Calculated properties

## Mn12Fe17 (I-43m)
PBEsol+DMFT at 600 K with a fixed double counting, paramagnetic results
DMFT gap in the paramagnetic phase: 0.0 eV
largest unscreened (instantaneous) local moment along one axis within DMFT: 2.66 μB
largest long-time local moment (z component, paramagnetic DMFT): 2.30 μB

## Mn3Co3Ga2 (R3m), j: 0.9, double counting: fixed, bands: r2scan, kelvin: 600
r2SCAN+DMFT at 600 K with J = 0.9 eV and a fixed double counting, paramagnetic results
DMFT gap in the paramagnetic phase: 0.0 eV
largest long-time local moment (z component, paramagnetic DMFT): 3.53 μB
largest unscreened (instantaneous) local moment along one axis within DMFT: 3.70 μB

## GdNiSi2 (Cmcm)
r2SCAN+DMFT at 600 K with a fixed double counting, paramagnetic results
DMFT gap in the paramagnetic phase: 0.0 eV
DMFT mass renormalization: 1.05
Sommerfeld constant per formula unit calculated within DMFT: 3.8 mJ/(mol K²)
largest unscreened (instantaneous) local moment along one axis within DMFT: 0.95 μB
largest long-time local moment (z component, paramagnetic DMFT): 0.02 μB

## Ca2RhIrO6 (C2/m), double counting: fixed, bands: r2scan, kelvin: 600
r2SCAN+DMFT at 600 K with a fixed double counting, paramagnetic results
DMFT gap in the paramagnetic phase: 0.0 eV
DMFT mass renormalization: 1.02
largest long-time local moment (z component, paramagnetic DMFT): 0.09 μB
largest unscreened (instantaneous) local moment along one axis within DMFT: 1.13 μB

## Fe3Rh (P4/mmm)
PBEsol+DMFT at 600 K with a fixed double counting, paramagnetic results
DMFT gap in the paramagnetic phase: 0.0 eV
largest unscreened (instantaneous) local moment along one axis within DMFT: 2.71 μB
largest long-time local moment (z component, paramagnetic DMFT): 2.43 μB

## CaMn2As2 (P-3m1), double counting: following, kelvin: 600
r2SCAN+DMFT at 600 K, paramagnetic results
DMFT gap in the paramagnetic phase: 1.4 eV
largest long-time local moment (z component, paramagnetic DMFT): 4.60 μB
largest unscreened (instantaneous) local moment along one axis within DMFT: 4.65 μB

## Cr8Rh (I4/mmm)
PBEsol+DMFT at 600 K with a fixed double counting, paramagnetic results
DMFT gap in the paramagnetic phase: 0.0 eV
DMFT mass renormalization: 1.52
Sommerfeld constant per formula unit calculated within DMFT: 52.1 mJ/(mol K²)
largest unscreened (instantaneous) local moment along one axis within DMFT: 2.19 μB
largest long-time local moment (z component, paramagnetic DMFT): 0.64 μB

## ordered Mn5Ge1.5Si1.5 (P-62m)
PBEsol+DMFT at 600 K with a fixed double counting, paramagnetic results
DMFT gap in the paramagnetic phase: 0.0 eV
largest unscreened (instantaneous) local moment along one axis within DMFT: 3.26 μB
local magnetic moment at long times in dynamical mean-field theory: 2.96 μB

## Fe2Be (I4/mcm)
r2SCAN+DMFT at 600 K with a fixed double counting, paramagnetic results
DMFT gap in the paramagnetic phase: 0.0 eV
largest unscreened (instantaneous) local moment along one axis within DMFT: 2.04 μB
largest long-time local moment (z component, paramagnetic DMFT): 1.11 μB

## Ta2BC (Cmcm)
r2SCAN+DMFT at 600 K with a fixed double counting, paramagnetic results
DMFT gap in the paramagnetic phase: 0.0 eV
DMFT mass renormalization: 1.05
Sommerfeld constant per formula unit calculated within DMFT: 3.0 mJ/(mol K²)
instantaneous local moment (DFT+DMFT): 1.652 μB
local magnetic moment at long times in dynamical mean-field theory: 0.08 μB

## Heusler Co2TiGe
PBEsol+DMFT at 600 K with a fixed double counting, paramagnetic results
DMFT gap in the paramagnetic phase: 0.0 eV
DMFT mass renormalization: 1.92
Sommerfeld constant per formula unit calculated within DMFT: 25.4 mJ/(mol K²)
largest unscreened (instantaneous) local moment along one axis within DMFT: 1.57 μB
largest long-time local moment (z component, paramagnetic DMFT): 0.50 μB

## YMn2GeC (Cmcm)
r2SCAN+DMFT at 600 K with a fixed double counting, paramagnetic results
DMFT gap in the paramagnetic phase: 0.0 eV
largest unscreened (instantaneous) local moment along one axis within DMFT: 2.34 μB
largest long-time local moment (z component, paramagnetic DMFT): 1.32 μB

## Fe5B6 (Cmmm)
PBEsol+DMFT at 600 K with a fixed double counting, paramagnetic results
DMFT gap in the paramagnetic phase: 0.0 eV
DMFT mass renormalization: 2.65
Sommerfeld constant per formula unit calculated within DMFT: 97.7 mJ/(mol K²)
largest unscreened (instantaneous) local moment along one axis within DMFT: 1.91 μB
largest long-time local moment (z component, paramagnetic DMFT): 0.98 μB

## Zr2Ni3Ga5 (Cmc21)
PBEsol+DMFT at 600 K with a fixed double counting, paramagnetic results
DMFT gap in the paramagnetic phase: 0.0 eV
DMFT mass renormalization: 1.08
Sommerfeld constant per formula unit calculated within DMFT: 9.0 mJ/(mol K²)
largest unscreened (instantaneous) local moment along one axis within DMFT: 1.02 μB
largest long-time local moment (z component, paramagnetic DMFT): 0.03 μB

## V3GeC (Cmcm)
PBEsol+DMFT at 600 K with a fixed double counting, paramagnetic results
DMFT gap in the paramagnetic phase: 0.0 eV
DMFT mass renormalization: 1.27
Sommerfeld constant per formula unit calculated within DMFT: 9.7 mJ/(mol K²)
largest unscreened (instantaneous) local moment along one axis within DMFT: 1.83 μB
largest long-time local moment (z component, paramagnetic DMFT): 0.17 μB

## Ho2NiSi (Amm2), double counting: fixed, bands: r2scan, kelvin: 600
r2SCAN+DMFT at 600 K with a fixed double counting, paramagnetic results
remark: 4f levels left out; 4f moments left out
DMFT gap in the paramagnetic phase: 0.0 eV
DMFT mass renormalization: 1.05
largest long-time local moment (z component, paramagnetic DMFT): 0.04 μB
largest unscreened (instantaneous) local moment along one axis within DMFT: 0.99 μB